Simulation summary

CH3C(CH3)NH* → CH3C(CH3)N* + H* on Co/Si-terminated CoSi(100)
functional: optB88-vdW//rev-vdW-DF2
remark: the same calculation in rev-vdW-DF2 missed its lab check
reaction barrier measured from the adsorbed reactant: 1.10 eV
transition-state energy referenced to the vapor-phase reactant: -0.61 eV

intrinsic-type stacking fault lying on (111) in substitutionally disordered ZB-GaAs0.5Sb0.5, without segregation
functional: HSE06 on r2SCAN geometries
remark: the same calculation in r2SCAN missed its lab check
stacking-fault energy γ_SF: 40.4 mJ/m²

single Ru adatom on a pseudomorphic two-layer Pt film on Ru(0001)
functional: r2SCAN+rVV10
remark: the added element's arrangement is assumed
ΔE_hcp-fcc: 0.072 eV

Ti adatom on free-standing monolayer h-BN
functional: dielectric-dependent range-separated hybrid r2SCAN
remark: such values missed their lab check
(2+/+) CTL above the VBM: -0.03 eV
ε(+2/+1) vs. vacuum: -7.88 eV
(+/0) CTL above the VBM: 3.70 eV
ε(+1/0) vs. vacuum: -4.15 eV

CCCHCC(ads) → CHCC(ads) + C2(ads) on mixed-terminated (Al/Ni) NiAl(110)
functional: harmonic transition-state theory on optB88-vdW//rev-vdW-DF2
remark: the same calculation in rev-vdW-DF2 missed its lab check on barriers
log10 of the forward rate constant in s⁻¹ at 200 °C: -3.9
log10 of the forward rate constant in s⁻¹ at 300 °C: -0.9
log10 of the forward rate constant in s⁻¹ at 400 °C: 1.2
log₁₀(k_−1/s⁻¹), reverse step, per site with θ = 1 for each reacting adsorbate, T = 300 °C: 1.5

RhI adsorbed on the Al/Rh-terminated RhAl(110) surface
functional: rev-vdW-DF2
d_min(Rh–Al), adsorbate Rh to surface Al: 2.31 Å
shortest bond between an Rh atom of the adsorbate and an Rh atom of the surface: 2.79 Å
d_min(I–Rh), adsorbate I to surface Rh: 2.83 Å
d(Rh–I) in the adsorbate: 2.68 Å

a-Al2O3, one H2O molecule
functional: r2SCAN+rVV10
remark: not checked against measurements; a learned potential made the glass; for the intact gas, which may also react with the glass
E_sol (most stable site, vs. free gas, < 0 if bound, median of 5 cells): -0.87 eV
median solution energy over 5 cells with zero-point correction (most favourable site in each, relative to the free gas, negative if bound): -0.74 eV

adsorbate-free Si(001)-(2×1), reaction Si2H6(g) → Si2H5* + H* (dissociative adsorption) at neighbouring atoms of two dimers in one row (bare Si and bare Si), 2.36 nm² cell
functional: HSE06-D3(BJ)//r2SCAN+rVV10
remark: not checked against measurements
E_ads before reaction (negative = bound): -0.83 eV
energy change on going from the separated reactants to the product: -2.30 eV

lead zirconate titanate 50/50 (R3m), vanadium on the zirconium site, with the pure elements as reservoirs
functional: r2SCAN with HSE06 band edges
remark: not checked against measurements
midgap formation energy: 2.78 eV
defect charge state q (E_F at midgap): 1 e

NH3OH⁺ dissolved in water, singlet, protonated at O on N and amine N; ligand, in any protonation state: hydroxylamine
functional: ωB97M-V/SMD//B3LYP-D4 with no outer waters
HOMO energy level (E_HOMO): -12.631 eV
lowest unoccupied MO energy (orbital may be spatially diffuse): 1.065 eV
gas-to-solution transfer energy (continuum solvent model): -352.3 kJ mol⁻¹
dipole moment about the center of mass: 4.61 D

trisilicon tetranitride (P63/m), (11-20) slab, β-Si3N4-type structure, 19.0 Å slab, relaxed in the 1×1 cell, a cut that shares one atomic plane's atoms between the two sides, with N outermost on both sides
functional: r²SCAN
remark: may be a surface state
ionization potential (IP) of the highest occupied state: 5.21 eV

zirconium boride (P6/mmm), AlB2-type structure, in shear on (0001) along [1-100], other stresses relaxed
functional: r²SCAN
ΔV/V_0 at shear strain γ = 1.4%: 0.0 %
ΔV/V_0 at shear strain γ = 3.5%: 0.1 %
ΔV/V_0 at shear strain γ = 7%: 0.6 %
ΔV/V_0 at shear strain γ = 10.5%: 1.2 %
ΔV/V_0 at shear strain γ = 14%: 2.2 %
ΔV/V_0 at shear strain γ = 17.5%: 3.3 %

hydrogenated amorphous silicon nitride (SiN:H) with 20% H (modelled as Si44N62H26), one HF molecule, at one cell's lowest site, centred 2.12 Å from the nearest atom of the undisturbed glass, closest contact H to N 1.61 Å
functional: PBE0-D3(BJ) on r2SCAN+rVV10 geometries
remark: not checked against measurements; the glass is a bond-switching model; for the intact gas, which may also react with the glass
insertion energy (from the gas phase, negative when bound): -0.69 eV

monoclinic gallium sesquioxide, zinc on the gallium site, charge +1, spin 1, on the Ga site with 4 O at a mean 1.84 Å, about Cs symmetry, nucleus: Ga with 6 O at 1.93 to 2.09 Å, 3.36 Å from the atom with the most spin, mean of 2 alike
functional: HSE
remark: the isotropic part lacks core polarization
gallium-69 contact hyperfine constant: -9.27 MHz
⁶⁹Ga anisotropic hyperfine parameter b (A∥ = a + 2b): 0.20 MHz

cubic Sc2O3 (Ia-3), interstitial Cl, with the pure elements as reservoirs
functional: HSE
remark: a lower state may be missing; not checked against measurements
midgap formation energy: 3.44 eV
defect charge state q (E_F at midgap): -1 e
formation energy E_f of the defect with charge +3 for a Fermi level at the top of the valence band: 0.67 eV
formation energy E_f of the defect with charge +1 for a Fermi level at the top of the valence band: 2.50 eV
formation energy E_f of the defect with charge -1 for a Fermi level at the top of the valence band: 6.29 eV

4H-SiC(0001), with one H on each top Si atom, reaction Si-H* + SiMe3(NMe2) → Si-SiMe3* + HNMe2 (SiMe3(NMe2) = (dimethylamino)trimethylsilane), 0.98 nm² cell
functional: HSE06-D3(BJ)//r2SCAN+rVV10
remark: r2SCAN+rVV10 missed its lab check on barriers; on the hexagonally stacked one of this polytype's two terraces
activation energy from the adsorbed state: 2.71 eV
apparent barrier (transition state vs. separated reactants): 2.16 eV